Cu2SbBr (space group P3m1) by r2SCAN+rVV10 (remark: doubtful) → Fermi-surface average of v$_F$ 8.263 10⁵ m/s
Zn$_7$S$_4$Se$_3$ (space group R3m) by Stillinger-Weber (force field) → G$_H$ 29.84 GPa, VRH Young's modulus 79.88 GPa, elastic constant C$_{11}$ 126.0 GPa, elastic constant C$_{12}$ 62.54 GPa, elastic constant C$_{13}$ 59.33 GPa, elastic constant C$_{33}$ 128.3 GPa
titanium tantalum carbide TiTaC$_2$ (space group R$\bar{3}$m) by PBEsol → electronic DOS in a window of about ±0.2 eV centered on the Fermi energy 0.294 states/eV per atom, Fermi-surface average of v$_F$ 6.744 10⁵ m/s
AuCuSn2 (space group P-3m1), +3% uniaxial strain along [0001], other dimensions held by optB88-vdW (remark: doubtful) → energy relative to the unstrained structure 7.421 meV per atom
SiGe (space group P6$_3$/mmc) by PBEsol → electronic DOS in a window of about ±0.2 eV centered on the Fermi energy 0.370 states/eV per atom, Fermi-surface average of v$_F$ 11.29 10⁵ m/s
CsTlSn2Cl6 (space group P4/mmm) by PBEsol → formation energy -1.2 eV atom⁻¹
ScBN$_2$ (space group P3m1), under an applied pressure of 5 GPa by PBE0 → computed bandgap 4.0 eV
lead zirconium titanium oxide Pb$_2$ZrTiO$_6$ (space group P4mm), -3% strain applied along the [110] axis by GW (G0W0 from PBE) → computed min. direct gap 3.809 eV